1. S-doped Ag Σ5 (210)[001] symmetric tilt grain boundary (fcc), one solute per 0.75 nm² of boundary area: r2SCAN (remark: not checked against measurements) FS segregation energy with the solute staying at the site exposed by cleavage, substitutional site in bulk Ag as zero (negative = bound) -1.24 eV